Calculated properties

Calculations on neutral antisite Zr on the In sublattice (12-fold site) in ZrIrIn₅ (P4/mmm) (28 atoms per supercell, pure elements as reference) with r²SCAN+SOC (remark: doubtful: it includes the strain energy of another functional's geometry) yield a defect formation enthalpy ΔHf of -0.5 eV.
With optB88-vdW, we obtain for a neutral Hf-site vacancy in HfZrTiTe₆ (P3m1) (36 atoms per supercell, pure elements as reference) (remark: doubtful: it includes the strain energy of another functional's geometry) a defect formation enthalpy ΔHf of 4.1 eV.
With GGA-PBEsol, we obtain for a neutral Ga-site vacancy in La₈AgGa₂ (P1̄) (33 atoms per supercell, pure elements as reference) a defect formation enthalpy ΔHf of 1.7 eV.
With r²SCAN, we obtain for a neutral Ag-site vacancy (next to 10 Ag and 2 Se) in Ag₅Se (P6̄2m) (36-atom host supercell, Ag-rich regime) (remark: doubtful) a defect formation enthalpy ΔHf of 0.4 eV.
Calculations on a neutral Sn-site vacancy (next to 1 Ag and 6 Au) in Au₅Ag₃In₆Sn₂ (Pmm2) (32 atoms per supercell, pure elements as reference) with DFT-LDA (remark: doubtful: it includes the strain energy of another functional's geometry) yield a defect formation enthalpy ΔHf of 1.9 eV.
Calculations on a neutral In-site vacancy (4-fold site) in MgSnIn₄Se₈ (R3m) (28 atoms per supercell, pure elements as reference) with PET-OMAD-S (machine-learned potential) yield a defect formation enthalpy ΔHf of 0.6 eV.
With PET-MAD-S 1.6 (machine-learned potential), we obtain for a neutral N vacancy (next to 1 Mo and 5 W) in W3MoN4 (Pmn21) (32-atom cell, from the pure elements) a defect formation enthalpy ΔHf of 0.7 eV.
With GGA-PBEsol, we obtain for a neutral Fe-on-Al antisite in MnFeAl2 (Fm-3m) (32-atom cell, from the pure elements) a defect formation enthalpy ΔHf of 0.6 eV.
With HSE, we obtain for a neutral Cu-on-Pd antisite (site 1 of 3) in Pd3CuO6 (R3) (40-atom cell, from the pure elements) (remark: doubtful: it includes the strain energy of another functional's geometry) a defect formation enthalpy ΔHf of -0.2 eV.
With PET-OMat-S (machine-learned potential), we obtain for a neutral N vacancy (site 5 of 6) in GaAl5N6 (Amm2) (48-atom cell, from the pure elements) a defect formation enthalpy ΔHf of 4.2 eV.
Calculations on a neutral Sr vacancy in BaSrMg4 (F-43m) (24-atom cell, from the pure elements) with r²SCAN+SOC (remark: doubtful) yield a defect formation enthalpy ΔHf of 1.7 eV.
Calculations on a neutral Se-site vacancy in ordered Mg₀.₇₅Cd₀.₂₅Se (P4̄3m) (32 atoms per supercell, pure elements as reference) with AM05 (remark: doubtful: it includes the strain energy of another functional's geometry) yield a defect formation enthalpy ΔHf of 3.5 eV.
Calculations on a neutral Cr-site vacancy in TiCrC (R3m) (36 atoms per supercell, pure elements as reference) with MACE-MPA-0 (machine-learned potential) yield a defect formation enthalpy ΔHf of 1.7 eV.
With GGA-PBEsol, we obtain for a neutral Nb-site vacancy in NbWCr₂ (P4/mmm) (32 atoms per supercell, pure elements as reference) a defect formation enthalpy ΔHf of 4.6 eV.
With r²SCAN, we obtain for a neutral O vacancy (site 4 of 4) in GeSiO4 (Pc) (24-atom cell, from the pure elements) a defect formation enthalpy ΔHf of 3.2 eV.
With GGA-PBEsol, we obtain for neutral antisite Mg on the Pb sublattice (next to 2 S and 4 Se) in MgPbSSe (P2/m) (32 atoms per supercell, pure elements as reference) a defect formation enthalpy ΔHf of -1.5 eV.
With SCAN+rVV10, we obtain for a neutral Mo-on-W antisite in WMo2C3 (P-62m) (36-atom cell, from the pure elements) (remark: doubtful: it includes the strain energy of another functional's geometry) a defect formation enthalpy ΔHf of -0.1 eV.
Calculations on a neutral Pt-site vacancy in RuPtGa₂ (P4/mmm) (32 atoms per supercell, pure elements as reference) with mBEEF (remark: doubtful: it includes the strain energy of another functional's geometry) yield a defect formation enthalpy ΔHf of 1.5 eV.
Calculations on a neutral Br-site vacancy (site 2 of 2) in CsK₂Br₃ (Immm) (30 atoms per supercell, pure elements as reference) with r²SCAN+D4 yield a defect formation enthalpy ΔHf of 4.6 eV.
With r²SCAN+rVV10, we obtain for a neutral Co-site vacancy (next to 4 Ge) in Ca₂Co₄Ge₃P (P4mm) (40 atoms per supercell, pure elements as reference) (remark: doubtful: it includes the strain energy of another functional's geometry) a defect formation enthalpy ΔHf of 0.9 eV.
Calculations on a neutral Se-site vacancy (site 1 of 7) in TiPt₄S₃Se₇ (P3m1) (45 atoms per supercell, pure elements as reference) with rVV10 yield a defect formation enthalpy ΔHf of 1.6 eV.
With GGA-PBEsol, we obtain for a neutral Cr vacancy (next to 8 Cr) in WCr3 (Fm-3m) (32-atom cell, W-rich) (remark: doubtful) a defect formation enthalpy ΔHf of 3.4 eV.
With r²SCAN, we obtain for a neutral Rh vacancy in Mg3RhPt2 (P-3m1) (48-atom cell, from the pure elements) a defect formation enthalpy ΔHf of 1.0 eV.
With optB88-vdW, we obtain for a neutral Mg-on-Sn antisite in MgLaSn (P4/nmm) (24-atom cell, from the pure elements) (remark: doubtful: it includes the strain energy of another functional's geometry) a defect formation enthalpy ΔHf of 1.9 eV.